Simulation summary

AlB2-type zirconium boride, Br substituting for B (Br$_{\mathrm{B}}$), 1 in every 16 substituted by mBEEF -> density of states within about 0.4 eV of the Fermi level 0.230 states/eV per atom
delafossite AgAlO2 (R-3m), Ta substituting for Ag, 1 in 7 by HISS (remark: doubtful: differences from other cells or methods may come from unequal k-meshes, smearings or other settings) -> largest spin moment on one atom 0.732 μB